First-principles data

At the r2SCAN+U level, CuSn(SO4)2 [P-1] shows an electric field gradient (EFG) V_zz at sulfur nuclei of -1.00 ×10²¹ V/m², an EFG asymmetry parameter η at the S site of 0.74, a S NQCC (absolute value) of 1.67 MHz and a highest zero-field quadrupole resonance frequency of the S nuclei of 0.909 MHz.
According to r2SCAN+rVV10, C2HCuN4O2 [P2_12_12_1] has a m_e* of 7.30 m0.
According to r2SCAN, BiPaV2O8 [I-4m2] has a cell volume per atom of 13.9 Å3/atom.
According to r2SCAN+rVV10, Rb6AuBr3Cl2 [C2/m] has a m*_DOS (electrons) of 1.7 m0, an effective density of states for electrons at T = 300 K of 5.6e+19 cm^-3, a gap to the next-higher conduction band of 0.30 eV, an effective mass of holes of 4.3 m0, a valence-band density-of-states effective mass of 7.4 m0 and an effective density of states in the valence band at 300 K of 5.1e+20 cm^-3.
According to r2SCAN, Mn2CoSi [I4/mmm] has a partial DOS of Mn 3d states at E_F per eV and Mn atom of 0.44, a partial DOS of Co 3d states at E_F per eV and Co atom of 0.12 and a partial DOS of Si 3p states at E_F per eV and Si atom of 0.12.
At the r2SCAN level, YCo3H2 [R-3m] shows a cell volume per atom of 10.8 Å3/atom.
According to r2SCAN+rVV10 shifted to the HSE06 gap, C10H10BiBr5N2 [P-1] has a n at 589 nm along the indicatrix axis 34° from the crystallographic c axis of 1.91, a real part of the refractive index at 589 nm with the electric field 46° off the a axis of 2.14 and a real part of the refractive index at 589 nm with the electric field 50° off the a axis of 2.20.
According to r2SCAN+rVV10, BaSr2SiO [P4/mmm] has an electric field gradient (EFG) V_zz at barium nuclei of -10.6 ×10²¹ V/m², an EFG asymmetry parameter η at the Ba site of 0.00, a Ba NQCC (absolute value) of 60.7 MHz, a highest zero-field quadrupole resonance frequency of the Ba nuclei of 30.3 MHz, an electric field gradient (EFG) V_zz at strontium nuclei of -9.06 ×10²¹ V/m² and an EFG asymmetry parameter η at the Sr site of 0.03.